First-principles data

According to DFT-r2SCAN, the Co-Ir-Ga compound Co4IrGa5 (P4/mmm) has a logarithmic volume derivative of the magnetic moment of 2.54 and a bulk modulus of 194 GPa.
At the DFT-r2SCAN level, the Gd-In compound GdIn3 (Pm-3m) shows a logarithmic volume derivative of the magnetic moment of 0.05 and a bulk modulus of 60.3 GPa.
At the DFT-r2SCAN level, the Sc-Fe-Ga compound ScFe4Ga (F-43m) shows a logarithmic volume derivative of the magnetic moment of 1.21 and a bulk modulus of 103 GPa.
At the DFT-r2SCAN level, Y3FeAl3Sn2 (P-62m) shows a logarithmic volume derivative of the magnetic moment of 1.02 and a bulk modulus of 77.0 GPa.
According to DFT-r2SCAN, Ti2Ni9Al (P4/mmm) has a logarithmic volume derivative of the magnetic moment of 2.02 and a bulk modulus of 210 GPa.
According to DFT-r2SCAN, magnesium manganese titanium sulfide (Mg2MnTi2S6) (C2/m) has a logarithmic volume derivative of the magnetic moment of 0.34 and a bulk modulus of 72.3 GPa.
According to r2SCAN+U, YbCu3Fe4O12 (Im-3) has a logarithmic volume derivative of the magnetic moment of 0.15 and a bulk modulus of 209 GPa.
According to DFT-r2SCAN, europium rhodium boride (EuRh3B2) (P6/mmm) has a logarithmic volume derivative of the magnetic moment of 0.04 and a bulk modulus of 206 GPa.
According to DFT-r2SCAN, MgMn2FeC (P4/mmm) has a logarithmic volume derivative of the magnetic moment of 1.14 and a bulk modulus of 98.4 GPa.
At the DFT-r2SCAN level, cobalt telluride (CoTe) (P63/mmc) shows a logarithmic volume derivative of the magnetic moment of 1.24 and a bulk modulus of 80.7 GPa.
According to DFT-r2SCAN, Ti2AuSn (P4/mmm) has a logarithmic volume derivative of the magnetic moment of 0.75 and a bulk modulus of 128 GPa.
At the DFT-r2SCAN level, the Ti-Zn compound TiZn12 (I4/mmm) shows a logarithmic volume derivative of the magnetic moment of 2.57 and a bulk modulus of 101 GPa.
According to DFT-r2SCAN, ordered Zr0.25Ti0.75Zn (P4/mmm) has a logarithmic volume derivative of the magnetic moment of 9.79 and a bulk modulus of 113 GPa.
At the r2SCAN+U level, MgCr7(SO4)12 (P1) shows a logarithmic volume derivative of the magnetic moment of 0.01 and a bulk modulus of 58.5 GPa.
According to DFT-r2SCAN, Sc2N (R-3m) has a logarithmic volume derivative of the magnetic moment of 0.95 and a bulk modulus of 102 GPa.
According to DFT-r2SCAN, pyrochlore Re2Cd2O7 has a logarithmic volume derivative of the magnetic moment of -0.04 and a bulk modulus of 183 GPa.
According to DFT-r2SCAN, nickel rhodium germanide (Ni3Rh4Ge) (I4/mmm) has a logarithmic volume derivative of the magnetic moment of 0.68 and a bulk modulus of 226 GPa.
At the DFT-r2SCAN level, La6ScMg (P4/mmm) shows a logarithmic volume derivative of the magnetic moment of 3.81 and a bulk modulus of 26.5 GPa.
According to DFT-r2SCAN, Fe3Co2 (I4/mmm) has a logarithmic volume derivative of the magnetic moment of 0.36 and a bulk modulus of 198 GPa.
According to DFT-r2SCAN, the Ti-Ag-In compound Ti2AgIn4 (I4/mmm) has a logarithmic volume derivative of the magnetic moment of 2.10 and a bulk modulus of 75.8 GPa.
At the DFT-r2SCAN level, the Zr-Fe-Co compound ZrFeCo4 (F-43m) shows a logarithmic volume derivative of the magnetic moment of 0.74 and a bulk modulus of 183 GPa.
At the DFT-r2SCAN level, the V-Au-Al compound V6AuAl (Pm-3) shows a logarithmic volume derivative of the magnetic moment of 4.45 and a bulk modulus of 140 GPa.
At the DFT-r2SCAN level, the Ba-Sr compound Ba5Sr6 (Immm) shows a logarithmic volume derivative of the magnetic moment of -0.04 and a bulk modulus of 9.4 GPa.
According to DFT-r2SCAN, strontium nickel germanide (Sr3Ni4Ge4) (I-43m) has a logarithmic volume derivative of the magnetic moment of 0.69 and a bulk modulus of 83.1 GPa.